Compound & System & Functional & Remark & Result \\
\hline
an extra C atom in amorphous W2C & mean over cells, without zero-point energy & RPBE on rescaled r2SCAN geometries & not checked against measurements; a learned potential made the glass & solution energy at the most stable site (per atom, from diamond) -0.15 eV \\
single O atom inserted into amorphous Cu$_{50}$Ta$_{50}$ & mean over cells, without zero-point energy & RPBE on rescaled r2SCAN geometries & not checked against measurements; the glass itself settled at a site, which makes this unsure; a most stable site has a host atom moved to another place, and a lower one may have been missed; a learned potential made the glass & solution energy at the most stable site (per atom, from triplet O2 gas) -3.45 eV \\